Relaxed structures from a DFT study of the reaction AlH3(N(CH3)3)* → AlH2(N(CH3)3)* + H* on Al-terminated Al3Ti(110) precovered with 3.6 N(CH3)2 per nm²

They can include metastable forms and reference structures, such as a clean host or a free molecule. Learned potentials proposed many of the starting structures, and made any amorphous part.

A slab (Al66C10H30N5Ti18), relaxed in rev-vdW-DF2 with the first 48 atoms held:
129
Lattice="10.842 0 0 -2.7105 12.9145 0 0 0 27.5" pbc="T T F"
Al 1.355 2.152 6
Al 4.066 2.152 6
Al 6.776 2.152 6
Al 9.487 2.152 6
Al -1.355 6.457 6
Al 1.355 6.457 6
Al 4.066 6.457 6
Al 6.776 6.457 6
Al -1.355 10.762 6
Al 1.355 10.762 6
Al 4.066 10.762 6
Al 6.776 10.762 6
Al 0 0 7.355
Ti 2.711 0 7.355
Al 5.421 0 7.355
Ti 8.132 0 7.355
Ti 0 4.305 7.355
Al 2.71 4.305 7.355
Ti 5.421 4.305 7.355
Al 8.132 4.305 7.355
Al 0 8.61 7.355
Ti 2.711 8.61 7.355
Al 5.421 8.61 7.355
Ti 8.131 8.61 7.355
Al 1.355 2.152 8.71
Al 4.066 2.152 8.71
Al 6.776 2.152 8.71
Al 9.487 2.152 8.71
Al -1.355 6.457 8.71
Al 1.355 6.457 8.71
Al 4.066 6.457 8.71
Al 6.776 6.457 8.71
Al -1.355 10.762 8.71
Al 1.355 10.762 8.71
Al 4.066 10.762 8.71
Al 6.776 10.762 8.71
Ti 0 0 10.066
Al 2.711 0 10.066
Ti 5.421 0 10.066
Al 8.132 0 10.066
Al 0 4.305 10.066
Ti 2.71 4.305 10.066
Al 5.421 4.305 10.066
Ti 8.132 4.305 10.066
Ti 0 8.61 10.066
Al 2.711 8.61 10.066
Ti 5.421 8.61 10.066
Al 8.131 8.61 10.066
Al 1.364 2.159 11.428
Al 4.063 2.158 11.422
Al 6.791 2.171 11.425
Al 9.486 2.163 11.44
Al 1.365 6.455 11.36
Al 4.076 6.468 11.405
Al 6.762 6.471 11.396
Al -1.374 10.762 11.414
Al 1.343 10.755 11.408
Al 4.066 10.766 11.4
Al 6.783 10.764 11.411
Al -1.346 6.458 11.455
Ti 5.424 4.306 12.704
Ti 8.119 8.542 12.737
Ti 0.007 12.879 12.716
Ti 5.416 12.88 12.72
Ti 0.018 4.318 12.762
Ti 2.7 8.606 12.753
Al -0.001 0.012 12.913
Al 2.729 4.293 12.888
Al 8.13 4.361 12.927
Al 5.423 8.614 12.872
Al 5.42 0.021 13.034
Al -0.031 8.589 13.008
Al 1.376 6.457 13.96
Al 4.058 10.756 14.043
Al 1.34 2.166 14.142
Al 4.088 2.227 14.133
Al 6.745 2.217 14.117
Al 4.032 6.496 14.09
Al 6.735 6.51 14.138
Al -1.32 10.8 14.097
Al 1.371 10.757 14.056
Al 6.76 10.785 14.107
Al 9.506 2.216 14.162
Al -1.317 6.434 14.432
N 2.722 2.184 15.616
N 8.091 2.188 15.608
N 5.316 6.614 15.629
N 8.156 10.804 15.571
H 8.183 8.695 15.717
H 2.86 0.073 15.839
H 8.038 0.07 15.809
H 5.322 8.732 15.822
H 2.585 4.277 15.928
H 8.139 4.284 15.939
H 8.123 12.895 15.949
H 5.275 4.52 15.965
H 0.871 5.749 16.306
N -1.154 6.348 16.293
C 7.978 0.971 16.437
C 5.162 7.837 16.44
C 8.256 9.573 16.375
C 2.87 0.981 16.46
C 2.598 3.346 16.513
C 8.114 3.35 16.515
C 5.226 5.458 16.541
C 8.149 11.944 16.502
H 7.692 6.829 16.739
H 4.143 7.893 16.866
H -1.615 9.528 16.903
H 3.827 1.014 17.015
H 7.01 0.958 16.974
C 0.055 5.997 17.004
H 1.66 3.286 17.094
H 4.274 5.489 17.099
H 7.449 9.534 17.126
H -1.791 11.924 17.137
H 2.05 0.926 17.197
H 8.786 0.944 17.189
H 7.224 3.345 17.169
H 9.014 3.32 17.157
H 3.442 3.379 17.224
C 8.632 6.579 17.249
H 7.266 11.89 17.163
H 6.048 5.471 17.277
H 5.883 7.846 17.277
H -0.094 5.111 17.661
H 0.41 6.826 17.654
H 8.445 5.683 17.882
H 8.872 7.405 17.952
